Computed values

formula  symmetry  method  result
Ca5PtGa2  No. 140  r²SCAN  Vzz at the Pt nucleus -9.90 ×10²¹ V/m²; Pt quadrupolar asymmetry parameter ηQ 0.00
Ba3Mg3Ag2  No. 62  r²SCAN  Vzz at the Ag nucleus 6.58 ×10²¹ V/m²; Ag quadrupolar asymmetry parameter ηQ 0.56
AuInS  No. 14  r²SCAN  Vzz at the Au nucleus 35.0 ×10²¹ V/m²; Au quadrupolar asymmetry parameter ηQ 0.37; abs(CQ) for Au 463 MHz; max. NQR freq. (Au) 237 MHz
Pd7PtCu4  No. 2  r²SCAN  Vzz at the Pt nucleus -4.17 ×10²¹ V/m²; Pt quadrupolar asymmetry parameter ηQ 0.34
HgZnS2  Pmn21  r²SCAN  Vzz at the Hg nucleus -4.42 ×10²¹ V/m²; Hg quadrupolar asymmetry parameter ηQ 0.89; abs(CQ) for Hg 41.4 MHz; max. NQR freq. (Hg) 23.3 MHz
Zr13Pt2  No. 2  r²SCAN  Vzz at the Pt nucleus 5.66 ×10²¹ V/m²; Pt quadrupolar asymmetry parameter ηQ 0.93
PtAg8Au2  No. 71  r²SCAN  Vzz at the Pt nucleus 1.90 ×10²¹ V/m²; Pt quadrupolar asymmetry parameter ηQ 0.41; Vzz at the Au nucleus -7.03 ×10²¹ V/m²; Au quadrupolar asymmetry parameter ηQ 0.86; abs(CQ) for Au 93.0 MHz; max. NQR freq. (Au) 51.9 MHz
Sr2NiIrIn4  No. 38  r²SCAN  Vzz at the Ir nucleus 15.3 ×10²¹ V/m²; Ir quadrupolar asymmetry parameter ηQ 0.01
Mg6Rh5Au  Cmmm  r²SCAN  Vzz at the Au nucleus -2.82 ×10²¹ V/m²; Au quadrupolar asymmetry parameter ηQ 0.69; abs(CQ) for Au 37.3 MHz; max. NQR freq. (Au) 20.1 MHz
VRhIrGa  I-4m2  r²SCAN  Vzz at the Ir nucleus 8.06 ×10²¹ V/m²; Ir quadrupolar asymmetry parameter ηQ 0.03; abs(CQ) for Ir 159 MHz; max. NQR freq. (Ir) 79.5 MHz
BaMg4Au2  No. 136  r²SCAN  Vzz at the Au nucleus 19.5 ×10²¹ V/m²; Au quadrupolar asymmetry parameter ηQ 0.39; abs(CQ) for Au 258 MHz; max. NQR freq. (Au) 132 MHz
BaIrB  No. 64  r²SCAN  Vzz at the Ir nucleus -53.8 ×10²¹ V/m²; Ir quadrupolar asymmetry parameter ηQ 0.23